At the r²SCAN level, NiCu [#62] shows an electronic density of states near the Fermi level (within about 0.4 eV) of 0.830 states/eV per atom, a spin polarization near the Fermi level of -60.01 % and a largest on-site spin moment of 0.632 μB.